First-principles data

AlInO₇Si₂ in C2, #5 | HSE03 | theoretical Eg 5.14 eV
CsRb2PF6 in R3 | SevenNet-0 (machine-learned potential) | incompressibility 20 GPa